- W2RuNi2Si4 (P3m1), (11-20) surface, 7.8 Å film: WC (remark: doubtful: it includes the strain energy of another functional's geometry) surface energy σ 2.1 J/m2
- Au2AgAl (P4/mmm), (110) surface, 8.7 Å film: LDA (VWN) (remark: doubtful: it includes the strain energy of another functional's geometry) surface energy σ 1.2 J/m2
- Ga4AlN3P2 (C2), (100) surface, 7.7 Å film: PET-OMat-S (machine-learned potential) (remark: doubtful: the cells may differ in a second way, such as a distortion that only some of them made, so their differences needn't come from the stated change) surface energy σ 1.5 J/m2
- cubic Cs₂HgF₆ (Fm3̄m, No. 225), (110) face, 9.6 Å film: r2SCAN+SOC (remark: doubtful: it includes the strain energy of another functional's geometry) surface energy σ 0.1 J/m2
- tetragonal Pt₅Zn₄Ga (P4/mmm, No. 123), (101) face, 8.4 Å film: vdW-DF2 (remark: doubtful: it includes the strain energy of another functional's geometry) surface energy σ 0.6 J/m2
- CoIn6Bi2 (P-62m), (10-10) surface, 13.8 Å film: r2SCAN+rVV10 surface energy σ 0.5 J/m2
- orthorhombic ScPd (Cmcm, No. 63), (010) face, 9.8 Å film: PET-OMat-S (machine-learned potential) surface energy σ 1.0 J/m2
- tetragonal Y₂PdGa (P4/mmm, No. 123), (110) face, 9.9 Å film: WC (remark: doubtful: it includes the strain energy of another functional's geometry) surface energy σ 1.2 J/m2
- LaIr2Al2 (P4/nmm), (100) surface, 8.5 Å film: PET-OMat-S (machine-learned potential) surface energy σ 1.4 J/m2
- monoclinic Ga₆P₅Sb (Cm, No. 8), (010) face, 5.9 Å film: r2SCAN+rVV10 surface energy σ 1.1 J/m2
- half-Heusler CePtBi, (110) face, 9.6 Å film: LDA (remark: doubtful: it includes the strain energy of another functional's geometry) surface energy σ 1.1 J/m2
- tetragonal NaBaAgSnSe₄ (I4̄, No. 82), (100) face, 7.4 Å film: HSE06 surface energy σ 0.2 J/m2